DFT results

Compound  System  Functional  Remark  Core-level Ir 4f7/2 binding energy (from the Fermi level, calibrated to one measured line) [eV]  Core-level Ir 4f7/2 binding-energy shift (relative to the substrate's own line) [eV]
bare Ir(111)  surface Ir atom (bonded to 9 Ir, and to Cl of the adsorbate; level with the adsorbate-free surface's top heavy atom; one of 4 alike) beside reacted BCl3 (split into BCl2 (on Ir) and Cl (on Ir)), coverage 0.98 per nm²  RPBE ΔSCF on r2SCAN+rVV10 geometries  its lab check passed, but had no case like this; other products may be lower  60.48  -0.33